{"formula": "a free-standing (001) film of 6 cation layers cut from polar orthorhombic (Pca21) ZrO2", "case": "polar axis c, with 1 × (O²⁻ added on the positive face and O²⁻ taken off on the negative face) per 27 Å² cell, faces named by its polarization as cut", "xc": "r2SCAN on r2SCAN+rVV10 geometries", "remark": "not checked against measurements; the film left that phase as it relaxed, and what it became depends on the search", "surface excess energy per unit area relative to the parent crystal, averaged over both sides [J/m²]": 1.619, "ΔE_tot w.r.t. the bulk P21/c phase [meV per cation]": 499.6, "vacuum level of the positively polarized surface relative to the negatively polarized surface [eV]": -0.27}
{"formula": "freestanding (001)-oriented HfO₂ thin film 6 cation layers thick, cut from the ferroelectric orthorhombic Pca2_1 phase", "case": "polar axis c, with 1 × (3 O replaced by 2 N) on each face per 26 Å² cell, faces named by its polarization as cut", "xc": "r2SCAN on r2SCAN+rVV10 geometries", "remark": "not checked against measurements; the film left that phase as it relaxed, and what it became depends on the search", "slab excess energy over the bulk crystal and isolated NH₃ and H₂O at 0 K, divided by the combined area of both faces [J/m²]": 5.099, "relative energy ΔE with the bulk m-phase (P21/c) and isolated NH₃ and H₂O at 0 K as reference states [meV per cation]": 1451.5, "vacuum level of the positively polarized surface relative to the negatively polarized surface [eV]": 1.39}
{"formula": "a free-standing (001) film of 6 cation layers cut from polar orthorhombic (Pca21) Hf0.5Zr0.5O2", "case": "polar axis c, Hf and Zr in alternate planes, in-plane lattice relaxed, with areas as cut, bare, faces named by its polarization as cut", "xc": "PBEsol on r2SCAN+rVV10 geometries", "remark": "not checked against measurements; the film left that phase as it relaxed, and what it became depends on the search", "surface excess energy per unit area relative to the parent crystal, averaged over both sides [J/m²]": 0.929, "ΔE_tot w.r.t. the bulk P21/c phase [meV per cation]": 311.3, "vacuum level of the positively polarized surface relative to the negatively polarized surface [eV]": 0.01}
{"formula": "free-standing (100) film of 2 cation layers cut from body-centred tetragonal (P42/mnm) AlN", "case": "indexed on a 5.3 × 5.3 × 3.1 Å cell, bare", "xc": "PBEsol on r2SCAN+rVV10 geometries", "remark": "not checked against measurements; the film left that phase as it relaxed, and what it became depends on the search", "surface excess energy per unit area relative to the parent crystal, averaged over both sides [J/m²]": 1.423, "excess energy over wurtzite bulk (P63mc) [meV per cation]": 802.0, "absolute difference in E_vac between the top and bottom surfaces [eV]": 0.00}